DFT results

hexagonal TiP (space group P$\bar{6}$m2) by GGA-PBEsol -> density 4.271 g/cm³, mean distance to the nearest neighbour 2.500 Å, lattice constant a 3.321 Å, lattice constant c 3.210 Å, shortest distance from Ti to another atom 2.500 Å [experimental value: TiP (phase not stated): density 4.08 g/cm³ (hexagonal)]
BaSrOS (space group P4/mmm) by HSE06@PBE -> theoretical smallest direct gap 3.343 eV
CdCoO2 (space group P-4m2), +0.5% uniaxial strain along [110] by GGA-PBE -> magnetic moment 0.0 μB/atom
Al2NP (space group R3m) by PET-OMat-S (machine-learned potential) -> lowest optical phonon at the zone centre (negative if imaginary) 157.6 cm⁻¹
orthorhombic Zn$_4$STe$_2$Se (space group Pmm2) by DFT-LDA -> electron effective mass 0.11 m_e
cubic NiHgF$_3$ (space group Pm$\bar{3}$m), (001)-layered antiferromagnetic order by BLYP+U -> density of states within about 0.4 eV of the Fermi level 0.343 states/eV per atom, largest spin moment on one atom 1.878 μB
rhombohedral ordered InTe$_{0.5}$Se$_{0.5}$ (space group R3m) by DFT-LDA -> bulk modulus 28 GPa
orthorhombic Ti$_2$IrCo$_2$Al (space group Amm2), -0.75% (100) biaxial strain by GGA-PBEsol -> density of states within about 0.2 eV of the Fermi level 0.750 states/eV per atom, energy relative to the unstrained cell 1.304 meV/atom, mean in-plane stress, positive in tension -1.809 GPa
monoclinic Ge$_8$S$_3$Se$_4$Te (space group Pm), [001], [010] shear strain component = +4.5% by rev-vdW-DF2 -> electron effective mass 0.24 m_e
Cd4HgZnS6 (space group Cm), at 3 GPa by GGA-PBE -> electron effective mass 0.11 m_e
orthorhombic Mn$_3$Ni$_2$AgP$_3$ (space group Amm2), -0.8% (001) biaxial strain by MACE-MPA-0 (machine-learned potential) -> volume 13 Å³/atom
rhombohedral LiBiO$_3$ (space group R$\bar{3}$), same cell size and shape as LiNbO$_3$ by MACE-MPA-0 (machine-learned potential) (remark: without LO-TO splitting) -> highest zone-center phonon 584 cm-1
YAH (YAlO$_3$) by GW (G0W0 from PBE) -> theoretical band gap 5.6 eV
GePb7C7Sn (space group P3m1) by GGA-PBEsol -> density 9.188 g/cm³, mean distance to the nearest neighbour 2.306 Å, mean distance from the Pb site to its first shell of neighbours 2.285 Å
Ba2LaCu3O7 (space group Pmmm), +1% uniaxial strain along [001] by PBE+D3(BJ) (remark: doubtful) -> density of states within about 0.4 eV of the Fermi level 0.349 states/eV per atom
quartz-type BPO$_4$ (space group P3$_1$21) by GGA-PBEsol -> static dielectric constant 6
wurtzite CdO by GGA-PBEsol -> bulk modulus 103 GPa [experimental value: CdO (Fm-3m): bulk modulus 140 GPa]
tetragonal Zr$_2$HfO$_6$ (space group I4/mmm), P = 6 GPa by HSE -> theoretical smallest direct gap 5.373 eV
Ti5Sn3 (space group P63/mcm), +2.4% biaxial strain in the (0001) plane by DFT-LDA -> density of states within about 0.4 eV of the Fermi level 1.015 states/eV per atom
γ-TaNO, +1.6% (001) biaxial strain by GGA-PBEsol -> electron effective mass 1.18 m_e
rhombohedral HfZrCSe (space group R3m), +2.4% (0001) biaxial strain by GGA-PBEsol -> strain normal to the (0001) plane -1.644 %
cubic CuAgNiGa (space group F$\bar{4}$3m) by SevenNet-l3i5 (machine-learned potential) -> formation energy -0.1 eV/atom
tetragonal GeS$_2$ (space group I$\bar{4}$2d) by r²SCAN -> theoretical smallest direct gap 3.183 eV
MnFe2Ru2Ni7 (space group Pmmm) by MACE-MPA-0 (machine-learned potential) -> shear modulus (Hill average) 106.4 GPa, Young's modulus (Hill average) 272.5 GPa, Poisson's ratio (Hill average) 0.280, longitudinal speed of sound in a polycrystal 6.177 km/s, transverse speed of sound in a polycrystal 3.413 km/s, elastic Debye temperature 497.2 K